Calculations on an As antisite on the Ga site neighboring N on the As site (AsGa–NAs) in zinc-blende gallium monoarsenide (charge 0, atom: Ga with 1 N at 1.93 Å and 3 As at 2.46 to 2.53 Å, 1.9 Å from the defect) with r2SCAN ΔSCF (remark: such values missed their lab check, which had only other elements; one k-point can split like atoms by about 0.3 eV) yield a core-level Ga 2p binding-energy shift (relative to the perfect crystal) of -0.11 eV, an initial-state part of the Ga 2p shift (relative to the perfect crystal) of -0.24 eV and a final-state (screening) part of the Ga 2p shift (relative to the perfect crystal) of 0.13 eV.

With r2SCAN ΔSCF, we obtain for a Ga atom (with a share of the trapped electrons; neighbours O at 1.87, 1.87 and 1.88 Å; nearest metal Ga at 2.38 Å; 4.71 Å from the defect) at interstitial H (charge -1; as a hydroxyl; nearest metals Ga at 2.4 Å, Ga at 2.4 Å, Ga at 2.8 Å, Ga at 3.0 Å and Ga at 3.3 Å) in amorphous-phase Ga₂O₃ (remark: not checked against measurements; a learned potential made the glass; metals trap two of the electrons, and in HSE06 such forms are almost never as stable as charge +1; includes a lasting rearrangement of the glass; without the cell's charged background, about 0.2 eV higher per unit of positive charge) a core-level Ga 2p binding-energy shift (relative to its element's mean in the defect-free film) of -0.64 eV.